{"formula": "C interstitial near the SiO2/4H-SiC(11-20) interface", "case": "6.4 Å into the 4H-SiC from interface 1, bonded to 1 C + 2 Si at charge +2, bonded to 1 C + 3 Si at charge -2", "xc": "HSE06 hybrid DFT", "remark": "one site in one model", "net spin moment (charge state +1) [μB]": 1, "length of the C atom's shortest bond, to C (charge state +1) [Å]": 1.308, "intrinsic atomic orbital (IAO) charge of the C atom (charge state +1) [e]": -0.49, "largest Hirshfeld spin of one atom, on C (charge state +1) [μB]": 0.31}
{"formula": "a regular Si-O bond near the interface of amorphous SiO2 on amorphous InGaZnO4 (model 2)", "case": "2.1 Å into the amorphous SiO2 from interface 1, total charge 0, reaction: Si-O + HF → Si-F + H-O", "xc": "r2SCAN+rVV10", "remark": "one path at one site in one model; may include a change elsewhere in the stack; not checked against measurements", "energy of the initial state relative to the neutral site alone and HF in the gas [eV]": -0.29, "energy of the transition state relative to the neutral site alone and HF in the gas [eV]": 1.66, "energy of the final state relative to the neutral site alone and HF in the gas [eV]": 0.87}
{"formula": "amorphous indium-gallium oxide (1:1 In:Ga)", "case": "O atom (bonded to 3 In and 1 Ga; 3.31 Å from the defect) at interstitial H (charge -1; as H on metal; nearest metals In at 1.8 Å, Ga at 2.1 Å, In at 2.3 Å, Ga at 3.3 Å and In at 3.4 Å)", "xc": "LAK on r2SCAN geometries", "remark": "such values missed their lab check; a learned potential made the glass; usually not the lowest form at this charge", "quadrupole coupling C_Q of ¹⁷O [MHz]": 4.18}
{"formula": "4H-carborundum", "sg": "No. 186", "case": "yttrium on the carbon site (YC), 4H, C(k) site, q = +3, off-center Y (vacancy-interstitial-like), no phonon-carrier scattering, n_def = 1×10²⁰ cm⁻³, orientational average", "xc": "r2SCAN + T-matrix and Boltzmann transport", "remark": "this method missed its lab check on dopants that give free carriers; the defect's scattering is probably a little low", "lattice thermal conductivity at 300 K (free paths limited by boundaries to 20 nm) [W/(m K)]": 19.4, "lattice thermal conductivity at 300 K (free paths limited by boundaries to 100 nm) [W/(m K)]": 33.7, "lattice thermal conductivity at 300 K (free paths limited by boundaries to 1000 nm) [W/(m K)]": 52.5}
{"formula": "a Si dangling bond (backed by two Si and one O) near the interface of HfO2/SiO2 on Si(001)", "case": "0.5 Å into the Si from interface 4, the lower (001) face of Si against SiO2, total charge 0, reaction: Si-H + HCl → Si-Cl + H2", "xc": "r2SCAN + harmonic transition-state theory", "remark": "one path at one site in one model; only H's modes are counted, with one too many at the saddle; no tunnelling; not checked against measurements", "kinetic isotope effect on the forward rate, hydrogen over deuterium (at 125 °C)": 1.0, "kinetic isotope effect on the forward rate, hydrogen over deuterium (at 400 °C)": 0.9, "kinetic isotope effect on the reverse rate, hydrogen over deuterium (at 125 °C)": 1.1, "kinetic isotope effect on the reverse rate, hydrogen over deuterium (at 400 °C)": 1.0}
{"formula": "Hf0.5Zr0.5O2 in the tetragonal P42/nmc structure with Gd replacing 6.25% of the cations, charge-balanced by vacancies on 1.56% of the O sites", "case": "film constrained in plane to the (001) net of the polar phase, biaxially strained by -1%, own lowest-energy orientation, alloy modeled by one Hf15Zr15Gd2O63 SQS", "xc": "HSE06 on r2SCAN+rVV10 geometries", "remark": "not checked against measurements; the tetragonal cell is distorted, and is tetragonal only on average; 4f levels left out", "theoretical band gap (counting any defect levels) [eV]": 5.72}
{"formula": "initially bare bixbyite In2O3(111), after adsorbing 6.8 H per nm²", "case": "1.78 nm² cell", "xc": "r2SCAN+rVV10", "remark": "a rebuilt layer, which a real surface needn't reach; electrons probably enter the slab's conduction band, so it's sensitive to the cell and method", "mean Bader charge before the modification (surface In bonded to 1 H of the added atoms) [e]": 1.89, "mean Bader charge after the modification (surface In bonded to 1 H of the added atoms) [e]": 1.71, "mean length of the intact back bonds to O before the modification (surface In bonded to 1 H of the added atoms) [Å]": 2.151, "mean length of the intact back bonds to O after the modification (surface In bonded to 1 H of the added atoms) [Å]": 2.241}
{"formula": "amorphous HfO2 with 6.7 OH per nm²", "case": "tetrakis(tert-butoxo)hafnium adsorbed, 2.39 nm² cell", "xc": "transition-state theory on rev-vdW-DF2//r2SCAN+rVV10", "remark": "not checked against measurements; one patch of a glass that a learned potential made", "Arrhenius activation energy of molecular desorption (250 °C) [eV]": 1.73, "log10 of the rate constant of molecular desorption in s⁻¹ (150 °C)": 4.8, "log10 of the rate constant of molecular desorption in s⁻¹ (250 °C)": 8.7, "log10 of the rate constant of molecular desorption in s⁻¹ (350 °C)": 11.4}
{"formula": "clean anatase TiO2(101) surface", "case": "ordered monolayer of the carboxylic acid C19H38O2 (R-COOH → RCOO* + H*, R = octadecyl, H* on a surface anion), 3.45 molecules/nm², 2 per cell", "xc": "BEEF-vdW on rev-vdW-DF2 geometries", "remark": "not checked against measurements", "reaction energy per molecule (from the uncoated surface and the gas, negative if favourable) [eV]": -2.09}
{"formula": "CNH2 adsorbed on Si-terminated ZrSi2(021) (axes c < a < b)", "xc": "rev-vdW-DF2", "shortest bond from adsorbate C to surface Si [Å]": 1.84, "shortest bond from adsorbate C to surface Zr [Å]": 2.27, "shortest bond from adsorbate N to surface Zr [Å]": 2.48, "C-N bond length within the adsorbate [Å]": 1.39, "N-H bond length within the adsorbate [Å]": 1.02}
{"formula": "amorphous indium gallium zinc oxide with an atomic ratio of In:Ga:Zn = 5:1:6", "case": "O atom (bonded to 2 In and 1 Ga; to 1 In, 1 Ga and 2 Zn without the defect; 3.30 Å from the defect) at an O vacancy (charge 0; the missing O was bonded to 1 In, 1 Ga and 2 Zn; nearest metals Ga at 1.5 Å, In at 2.0 Å, Zn at 2.1 Å, Zn at 2.8 Å and Zn at 2.9 Å)", "xc": "r2SCAN meta-GGA", "remark": "not checked against measurements; a learned potential made the glass; with the core hole its sign may differ", "initial-state O 1s binding-energy shift (relative to its element's mean in the defect-free film) [eV]": -0.31, "initial-state O 1s binding-energy shift (relative to the same atom without the defect) [eV]": -0.31}
{"formula": "Ru(acac)3/Ru(10-15)", "case": "acac: acetylacetonate", "xc": "detailed balance with unit sticking on RPBE//rev-vdW-DF2", "remark": "the same calculation in rev-vdW-DF2 missed its lab check on binding energies", "log10 of the desorption rate constant in s⁻¹ (200 °C)": 6.7, "log10 of the desorption rate constant in s⁻¹ (300 °C)": 9.5, "log10 of the desorption rate constant in s⁻¹ (400 °C)": 11.4}
{"formula": "amorphous gallium-zinc oxide (1:1 Ga:Zn)", "case": "O atom (bonded to 1 Ga and 3 Zn; 2.89 Å from the defect) at an O vacancy holding one H (charge +1; as H on metal; the missing O was bonded to 3 Ga; nearest metals Ga at 1.7 Å, Ga at 2.0 Å, Ga at 2.7 Å, Zn at 3.2 Å and Zn at 3.2 Å)", "xc": "r2SCAN meta-GGA", "remark": "such values missed their lab check; a learned potential made the glass", "quadrupole coupling C_Q of ¹⁷O [MHz]": 2.89, "field-gradient asymmetry η": 0.64}
{"formula": "bare Cu(111) slab", "case": "RuO4 adsorbed on a full inhibitor layer of butylphosphonic acid (bound by BuPO3H2 → PC4H10O3* + ½ H2; 5.4 per nm²), less one molecule per cell,, 1.48 nm² supercell", "xc": "r2SCAN+rVV10", "remark": "it binds more strongly between the inhibitors; the adsorbed precursor is ionized, so this holds only at about one per cell; the reference layer relaxed to a lower form", "shortest distance from the molecule's O to an inhibitor's H [Å]": 2.40, "height of the precursor's Ru above the undisturbed layer's top heavy atom [Å]": 0.9, "net Bader charge of the adsorbed molecule [e]": -0.46}
{"formula": "dissociative electron attachment to gas-phase SnHBr yielding H⁻ and SnBr", "xc": "ωB97M-V//ωB97X-D3(BJ)", "remark": "not checked against measurements", "thermochemical threshold energy at 0 K [eV]": 1.73}
{"formula": "aqueous reaction in which water, with the help of ethane-1,2-diamine, splits the Si–C bond of Si(OSiH3)3–CH3 (a cluster model of a low-dielectric-constant organosilicate)", "case": "explicit solvation by 3 further H2O, 1 mol dm⁻³ etchant, by an associative mechanism", "xc": "ωB97M-V/SMD//B3LYP-D4", "remark": "this method missed its lab check", "electronic energy of the reactant complex relative to the separated reactants [kJ/mol]": -32.8, "electronic energy of the first transition state relative to the separated reactants (Si-O forms and H transfer) [kJ/mol]": 4.0, "electronic energy of the intermediate relative to the separated reactants (adduct) [kJ/mol]": -28.8, "electronic energy of the second transition state relative to the separated reactants (Si-C breaks and H transfer) [kJ/mol]": 91.7, "electronic energy of the product complex relative to the separated reactants [kJ/mol]": -139.9}
{"formula": "β-Si3N4(0001) with 6.0 OH and 6.0 NH per nm²", "case": "etch step (*N)2(*NH)SiF + HF(g) + HF(g) → (*N)(*NH)SiF2 + *NH + HF(g) (HF breaking the Si-N back bond (to *N), with a second HF as the proton's relay), 1.50 nm² cell", "xc": "HSE06-D3(BJ)//r2SCAN+rVV10", "remark": "r2SCAN+rVV10 missed its lab check on barriers; the surface is metastable, as it has a lower form", "activation barrier (from the adsorbed state) [eV]": 1.16, "transition-state energy (relative to the separated reactants) [eV]": 0.32, "reverse barrier (from the adsorbed products) [eV]": 0.47}
{"formula": "SiCl2 adsorbed on α-cristobalite SiO2(101) with 2.4 OSiMe3 and 2.4 OH per nm²", "case": "coverage 0.61 per nm², intact", "xc": "ωB97M-V//r2SCAN+rVV10", "remark": "not checked against measurements; distant slab atoms move, so it may depend on the cell's size; one of several forms of this termination; at best metastable, as a reacted form is lower in r2SCAN+rVV10", "adsorption energy (negative if bound) [eV]": -0.78}
{"formula": "gaseous GeCl2(PH3)⁻", "case": "doublet, in loosely held pieces, anion of: dichloro(phosphine)germanium", "xc": "ωB97X-D3(BJ)", "zero-point energy [eV]": 0.747, "lowest harmonic wavenumber [cm-1]": 39, "highest harmonic wavenumber [cm-1]": 2489}
{"formula": "low-density amorphous InGaZnO4 (5.53 g/cm³)", "case": "Zn atom (bonded to 3 O at 1.87 to 1.93 Å), defect-free quenched configuration #3", "xc": "HSE06 on r2SCAN geometries", "remark": "such values missed their lab check; a learned potential made the glass", "quadrupole coupling C_Q of ⁶⁷Zn [MHz]": 53.4}
{"formula": "the reaction CH2OH* → CH2* + OH* on Mo/N-terminated β-Mo2N(001)", "xc": "harmonic transition-state theory on r2SCAN+rVV10//rev-vdW-DF2", "remark": "the same calculation in rev-vdW-DF2 missed its lab check on barriers; the program warned about an electronic state", "log10 of the forward rate constant in s⁻¹ (200 °C)": 8.0, "log10 of the forward rate constant in s⁻¹ (300 °C)": 8.9, "log10 of the forward rate constant in s⁻¹ (400 °C)": 9.5}
{"formula": "amorphous indium gallium zinc oxide with an atomic ratio of In:Ga:Zn = 4:1:1", "case": "In atom (bonded to 6 O; 2.72 Å from the defect) at interstitial H (charge +1; as a hydroxyl; nearest metals In at 2.7 Å, Ga at 2.7 Å, In at 2.7 Å, In at 2.8 Å and In at 2.9 Å)", "xc": "LAK on r2SCAN geometries", "remark": "such values missed their lab check, which had only other elements; a learned potential made the glass", "quadrupole coupling C_Q of ¹¹⁵In [MHz]": 215}
{"formula": "elementary step AlClF* → AlF* + Cl* at the Al/Ni-terminated (110) surface of NiAl", "xc": "rev-vdW-DF2", "remark": "this method missed its lab check; the saddle has no imaginary mode on a rigid slab", "activation barrier from the adsorbed reactant [eV]": 0.60}
{"formula": "phosphorus atom replacing selenium in a free-standing 1T-PtSe2 monolayer", "xc": "HSE06 hybrid DFT", "remark": "such values missed their lab check", "transition level above valence band (+1/0) [eV]": 0.15, "transition level below conduction band (+1/0) [eV]": 1.83, "transition level relative to the vacuum level (+1/0) [eV]": -5.98, "transition level above valence band (0/-1) [eV]": 1.19, "transition level below conduction band (0/-1) [eV]": 0.79, "transition level relative to the vacuum level (0/-1) [eV]": -4.94}